First-principles data

r²SCAN+D4 run on (NS2F2)(BF4) [Imm2] finished: ρ = 1.89 g/cm^3
r²SCAN+rVV10 run on tetragonal HeLaOBr [P4/nmm] finished: ρ = 4.18 g/cm^3, energy relative to competing phases = 46 meV per atom, cohesive energy of the solid = 4.59 eV per atom
r2SCAN run on RuIr3B4 [P63/mmc] finished: ρ = 14.48 g/cm^3, cohesive energy of the solid = 6.79 eV per atom, DOS at EF = 0.31 per eV per atom
r2SCAN run on GdP [Fm-3m] finished: ρ = 6.60 g/cm^3, energy relative to competing phases = -377 meV per atom, cohesive energy of the solid = 5.49 eV per atom, DOS at EF = 0.08 per eV per atom [measured: density = 6.668 g/cm³ (X-ray)]